Computed values

formula & space group & system & theory & remark & result \\
\hline
initially bare Pt(111), after adsorbing 1.2 Cl per nm² & - & 0.80 nm² cell & RPBE//r2SCAN+rVV10 & r2SCAN+rVV10 missed its lab check on level shifts; r2SCAN+rVV10's magnetism here may be an artefact & surface work function 5.32 eV; work function change relative to the unmodified surface -0.18 eV \\
atomic aluminum overlayer on the copper (111) surface & - & in-plane cell area 0.9 nm² & rev-vdW-DF2 & lies above a mixture of thinner and denser layers in rev-vdW-DF2 & Φ(θ = 4.4 nm⁻²) 4.54 eV; Δq_Bader per adsorbate (mean, negative for electron gain) at 4.4 nm⁻² 0.55 e; Φ(θ = 6.7 nm⁻²) 4.54 eV; Δq_Bader per adsorbate (mean, negative for electron gain) at 6.7 nm⁻² 0.50 e; Φ(θ = 8.9 nm⁻²) 4.47 eV; Δq_Bader per adsorbate (mean, negative for electron gain) at 8.9 nm⁻² 0.43 e \\
Pd2Si & P-62m & free-standing 0.19 nm thick (0001) film, 1 atomic layer, both faces Pd/Si-terminated and cut 1.75 Å above the next Pd/Si layer & r2SCAN & this method missed its lab check on elements' work functions; may not be converged in k-points & WF 4.78 eV \\
NH₃ overlayer on Ru(101̄5) & - & in-plane cell area 1.35 nm² & rev-vdW-DF2 & at best metastable in rev-vdW-DF2; the program warned about an electronic state & Φ(θ = 8.9 nm⁻²) 2.32 eV; Δq_Bader per adsorbate (mean, negative for electron gain) at 8.9 nm⁻² -0.05 e \\
NiSi & Pnma & free-standing wire, 1.65 nm across and running along [010],, modeled as a periodic Ni₃₀Si₃₀ cell of 60 atoms & r2SCAN & this method missed its lab check on elements' work functions; partly reconstructed from the ideal cut & WF 4.62 eV \\
Ir & Fm3̄m & free-standing wire, 0.97 nm across and running along [110],, 14 atoms/cell & r2SCAN & this method missed its lab check on elements' work functions; magnetic here, unlike the bulk, perhaps spuriously & WF 5.25 eV \\
atomic hydrogen overlayer on the rhodium (111) surface & - & in-plane cell area 1.01 nm² & rev-vdW-DF2 & - & Φ(θ = 7.9 nm⁻²) 5.46 eV; Δq_Bader per adsorbate (mean, negative for electron gain) at 7.9 nm⁻² -0.16 e; Φ(θ = 9.9 nm⁻²) 5.47 eV; Δq_Bader per adsorbate (mean, negative for electron gain) at 9.9 nm⁻² -0.15 e; Φ(θ = 11.9 nm⁻²) 5.45 eV; Δq_Bader per adsorbate (mean, negative for electron gain) at 11.9 nm⁻² -0.14 e \\
an adlayer of Cp on Mo(321) & - & 1.11 nm² cell & rev-vdW-DF2 & - & Φ(θ = 0.9 nm⁻²) 3.99 eV; Δq_Bader per adsorbate (mean, negative for electron gain) at 0.9 nm⁻² -0.51 e; Φ(θ = 1.8 nm⁻²) 3.66 eV; Δq_Bader per adsorbate (mean, negative for electron gain) at 1.8 nm⁻² -0.57 e; Φ(θ = 2.7 nm⁻²) 3.48 eV; Δq_Bader per adsorbate (mean, negative for electron gain) at 2.7 nm⁻² -0.56 e \\
initially unpassivated nickel (110) surface with hydrogen adsorbed to an areal density of 5.9 atoms/nm² & - & surface area of 0.68 nm² per cell & r2SCAN+rVV10 & its electronic state is in doubt; this method missed its lab check on level shifts & surface work function 4.42 eV; work function change relative to the unmodified surface 0.11 eV \\
pseudomorphic Zn on Mg(0001) & - & 1 monolayer & r2SCAN+rVV10 & - & workfunction 4.32 eV; shortest distance between the first layer and substrate Mg atoms 2.86 Å; top-layer spin magnetic moment per atom (Hirshfeld, absolute value) 0.00 μB \\
MeC(NMe)2 adsorbed on the Al/Sc-terminated Al₃Sc(111) surface & - & 1.16 nm² cell, Me-amd: N,N'-dimethylacetamidinate & rev-vdW-DF2 & - & Φ(θ = 0.9 nm⁻²) 3.89 eV; Δq_Bader per adsorbate (mean, negative for electron gain) at 0.9 nm⁻² -2.24 e; Φ(θ = 1.7 nm⁻²) 3.48 eV; Δq_Bader per adsorbate (mean, negative for electron gain) at 1.7 nm⁻² -2.24 e; Φ(θ = 2.6 nm⁻²) 2.94 eV; Δq_Bader per adsorbate (mean, negative for electron gain) at 2.6 nm⁻² -1.80 e \\
Ag & Fm3̄m & free-standing wire, 0.87 nm across and running along [100],, 14 atoms/cell & PBEsol on rescaled r2SCAN geometries & this method missed its lab check on elements' work functions & WF 4.05 eV \\
CoSi₂ & Fm3̄m & free-standing (111) slab, 0.61 nm thick,, 6 atomic layers thick, terminated on each side by Si 0.77 Å above the next Co plane before relaxation, ordered top-side F adsorption at 8.2×10¹⁴ atoms/cm² & PBEsol on rescaled r2SCAN geometries & this method missed its lab check on elements' work functions; may not be converged in k-points & mean work function φ (upper and lower surfaces) 5.52 eV \\
TiSi₂ & Fddd & free-standing wire, 0.81 nm across and running along [010],, bulk lattice parameters ordered a < b < c, periodic unit Ti₁₀Si₂₀ with 30 atoms & RPBE on rescaled r2SCAN geometries & this method missed its lab check on elements' work functions; partly reconstructed from the ideal cut & WF 3.77 eV \\
adlayer of Cp on Si-terminated tetragonal MoSi2(112) & - & in-plane cell area 1.24 nm² & rev-vdW-DF2 & the surface itself rearranges; a forced packing, past saturation & Φ(θ = 5.6 nm⁻²) 4.31 eV; Δq_Bader per adsorbate (mean, negative for electron gain) at 5.6 nm⁻² -0.72 e \\
W & Im-3m & free-standing 0.61 nm diameter [111] nanowire, 5 atoms per repeat & RPBE on rescaled r2SCAN geometries & this method missed its lab check on elements' work functions & WF 4.18 eV \\